Simulation summary

crystal, space group, case, method, remark, ΔE_sub [eV]
H2MnP2O7, C2/c, "Ge substituting for P, 1 in 8", PBEsol, -, 2.23
rhombohedral PbSnO3, R-3, "Sb at the Sn position, 1/8 substitution", r2SCAN, doubtful, 2.28
monoclinic CaWO4, C2/c, "vanadium at the W position, 1/4 substitution", optPBE-vdW, -, 1.71
monoclinic Zr5AlPb2, C2/c, "Ga at the Al position, 1/4 substitution", r2SCAN, -, -0.34
ferroelectric LiNbO3, R3c, "Ge at the Li position, 1/8 substitution", HSE06, doubtful: it includes the strain energy of another functional's geometry, 5.32
tetragonal Ti4Pt4GeSi3, I-42m, "As at the Si position (site 2 of 2), 1/6 substitution", LAK, doubtful: it includes the strain energy of another functional's geometry, 1.10
α-PbO2, Pbcn, "Sc substituting for Pb, 1 in 8", PBEsol, -, -5.05
tetragonal AgCuCdGeSe4, I-4, "Ga at the Cd position, 1/4 substitution", r2SCAN, -, 0.71
chalcopyrite-type CuPN2, -, "In at the P position, 1/8 substitution", PBEsol, -, 3.36
tetragonal SrHfIr2Al, I-4m2, "Ta at the Hf position, 1/5 substitution", PBEsol, -, 0.60
AlB2-type YB2, -, "Al at the B position, 1/16 substitution", SevenNet-l3i5 (machine-learned potential), -, 1.30
triclinic Sr3PtSn3, P-1, "Sb at the Sn position (next to 1 Pt and 1 Sn), 1/12 substitution", PBEsol, -, -0.49
orthorhombic Mn3Ni, Fmmm, "Al at the Ni position, 1/8 substitution", r2SCAN, doubtful, 2.00
ZnN6, P1, "P substituting for N (site 5 of 8), 1 in 24", r2SCAN+D3(BJ), -, 0.75
cubic Laves phase Mg2Th, -, "Er at the Th position, 1/8 substitution", PBEsol, doubtful, -0.39
rhombohedral Ag2Ga3Al6, R-3m, "Cd at the Ga position (site 1 of 2), 1/12 substitution", PET-OMat-S (machine-learned potential), -, 0.40
rhombohedral Mo2Cr3Fe, R-3m, "Pb at the Mo position, 1/8 substitution", LDA, doubtful: it includes the strain energy of another functional's geometry, 2.12
trigonal HfPt3Se5Te3, P3m1, "Sb at the Se position (site 4 of 5), 1/15 substitution", rev-vdW-DF2, doubtful: it includes the strain energy of another functional's geometry, 0.19
trigonal Sc3CoGa3Ge2, P31m, "Al at the Ge position, 1/6 substitution", PET-OMat-S (machine-learned potential), -, 0.72
tetragonal CdZn4O5, I-4m2, "Cu at the Cd position, 1/5 substitution", LDA, doubtful: it includes the strain energy of another functional's geometry, 1.51
trigonal HgZn3S3Te, P3m1, "Se at the S position (next to 3 Hg and 1 Zn), 1/12 substitution", PBEsol, -, 0.22
La8Rh5Co, I-4, "Mn substituting for Rh (site 1 of 2), 1 in 10", PBEsol, -, 2.86
ordered inverse spinel Mg2TiO4, -, "Bi at the Ti position, 1/4 substitution", AM05, doubtful: it includes the strain energy of another functional's geometry, 7.68
HgZn3Te4, P1, "Sb substituting for Te (site 4 of 4), 1 in 16", PET-OMAD-S (machine-learned potential), -, 1.01